DFT results

With r²SCAN, we obtain for rhombohedral SrNi4P2 [R-3m] a plasma frequency of 4.34 eV, a rms Fermi velocity of 4.51 ×10⁵ m/s, a resistivity times mean free path of 12.8 ×10⁻¹⁶ Ω m², a lowest plasma frequency of 0.80 eV, a highest plasma frequency of 5.29 eV and a resistivity times mean free path along best axis of 8.76 ×10⁻¹⁶ Ω m².
Calculations on Sr3Cu4Ga4 [Immm] with r²SCAN yield a plasma frequency of 4.22 eV, a rms Fermi velocity of 5.32 ×10⁵ m/s, a resistivity times mean free path of 15.3 ×10⁻¹⁶ Ω m², a lowest plasma frequency of 2.81 eV, a highest plasma frequency of 4.96 eV and a resistivity times mean free path along best axis of 11.2 ×10⁻¹⁶ Ω m².
Calculations on cubic MgIrAgIn [F-43m] with r²SCAN yield a nearest neighbours (Ir–In) of 2.81 Å and a nearest neighbours (Mg–Ag) of 2.81 Å.
With r²SCAN, we obtain for orthorhombic LaCoNb2N4 [Cmcm] an electrons per atom (filled shells, Nb 4d) of 3.2, a band centre from the Fermi level (filled shells, Nb 4d) of -4.43 eV, an electrons per atom (filled shells, N 2p) of 4.0 and a band centre from the Fermi level (filled shells, N 2p) of -4.98 eV.
Calculations on tetragonal YScInGa [P4mm] with r²SCAN yield a states at the Fermi level of 0.55 per eV per atom.
With r²SCAN, we obtain for tetragonal SrNi4SbAs2 [P4/mmm] an electrons per atom (filled shells, Ni 3d) of 8.9, a band centre from the Fermi level (filled shells, Ni 3d) of -2.03 eV, an electrons per atom (filled shells, Sb 5s) of 1.6, a band centre from the Fermi level (filled shells, Sb 5s) of -10.52 eV, an electrons per atom (filled shells, Sb 5p) of 3.7 and a band centre from the Fermi level (filled shells, Sb 5p) of -4.44 eV.
With r2SCAN+U, we obtain for orthorhombic K2CuNiO4 [Fdd2] a mean Bader basin volume (K) of 23.4 Å³, a mean Bader basin volume (Cu) of 10.6 Å³, a mean Bader basin volume (Ni) of 13.8 Å³ and a mean Bader basin volume (O) of 18.6 Å³.
Calculations on orthorhombic RbFe2Se3 [Cmcm] with r2SCAN+rVV10 yield a magnetic moment of 0.00 μB/atom.
With r²SCAN, we obtain for monoclinic CaMoB3 [P21/m] an elastic constant (C11) of 360 GPa, an elastic constant (C12) of 44.5 GPa, an elastic constant (C13) of 96.1 GPa, an elastic constant (C22) of 453 GPa, an elastic constant (C23) of 81.3 GPa and an elastic constant (C33) of 335 GPa.
With r²SCAN, we obtain for recoil-free γ-ray resonance absorption by ruthenium-99 in orthorhombic CaLa3Ru [Pmmm] an isomer shift against Ru metal (Ru) of 0.38 mm/s, a quadrupole coupling (Ru) of -0.05 mm/s, a field gradient Vzz (Ru) of -0.66 ×10²¹ V/m² and a field gradient's asymmetry (Ru) of 0.78.
Calculations on tetragonal LaNbO4 [I41/amd] with r²SCAN yield a gap slope with pressure of 5.3 meV/GPa, a calculated gap slope with log volume of -0.61 eV, a calculated least direct gap slope with log volume of -1.94 eV and a hydrostatic bulk modulus of 114 GPa. In experiments on LaNbO4 (C2/c), the bulk modulus is 111 GPa.
Calculations on Ti4CP2 [Pbam] with r²SCAN yield an absorption of a small sphere in water (400 to 700 nm) of 15 μm²/μm³ and an absorption of a small sphere in water (700 to 1350 nm) of 6.6 μm²/μm³.
With r²SCAN, we obtain for monoclinic FrAgGeO3 [C2/m] a field gradient Vzz (Fr) of -12.2 ×10²¹ V/m², a field gradient's asymmetry (Fr) of 0.57, a field gradient Vzz (Ag) of -22.2 ×10²¹ V/m², a field gradient's asymmetry (Ag) of 0.12, a field gradient Vzz (Ge) of 12.1 ×10²¹ V/m² and a field gradient's asymmetry (Ge) of 0.58.
With r2SCAN+rVV10, we obtain for CoAuSb6 [C2/m] a plasma frequency of 3.17 eV, a rms Fermi velocity of 4.30 ×10⁵ m/s, a resistivity times mean free path of 23.1 ×10⁻¹⁶ Ω m², a lowest plasma frequency of 2.98 eV, a highest plasma frequency of 3.39 eV and a resistivity times mean free path along best axis of 20.3 ×10⁻¹⁶ Ω m².
With r²SCAN, we obtain for triclinic BaCr10S16 [P-1] a nearest neighbours (Cr–S) of 2.35 Å and a nearest neighbours (Ba–S) of 3.30 Å.
Calculations on rhombohedral Sc2Au2Zn15 [R-3m] with r²SCAN yield an interband ε2 (3 eV) of 22 and an interband ε2 (5 eV) of 5.3.
Calculations on monoclinic C10H4O9Sr2 [C2/c] with HSE yield a calculated band gap of 4.19 eV.
With r2SCAN+U shifted to the HSE06 gap, we obtain for Fe2ScF9 [P-3m1] a refractive index at long wavelengths of 1.49, an electronic permittivity of 2.21, a refractive index at 589 nm of 1.50, a birefringence at long wavelengths of 0.000, a birefringence at 589 nm of 0.000 and a Abbe number of 40.
With r²SCAN, we obtain for tetragonal Ca2NbPt3Ge4 [P-4m2] (remark: metallic, and in good metals electrons carry most of the heat) a bulk over shear modulus of 3.57, a longitudinal sound speed of 4.23 km/s, a transverse sound speed of 1.91 km/s, a mean sound speed of 2.15 km/s, a Debye temperature of 240 K and a minimum lattice thermal conductivity of 0.63 W/(m K).
Calculations on hexagonal La3Mg3Pt2Au [P-62m] with r²SCAN yield a bulk modulus of 72 GPa.
Calculations on rhombohedral EuCu5In [R-3m] with r²SCAN yield a largest spin moment within a sphere of 6.74 μB.
With r²SCAN, we obtain for orthorhombic Ti3Ni4Si4 [Immm] a nearest neighbours (Ni–Si) of 2.25 Å and a nearest neighbours (Ti–Si) of 2.60 Å.
With HSE, we obtain for C8H5F [P21/c] a calculated band gap of 4.51 eV.
Calculations on orthorhombic RbPaF6 [Cmme] with r2SCAN+rVV10 yield a gap slope with pressure of -33.1 meV/GPa, a calculated gap slope with log volume of 0.35 eV, a calculated least direct gap slope with log volume of 0.33 eV and a hydrostatic bulk modulus of 10.6 GPa.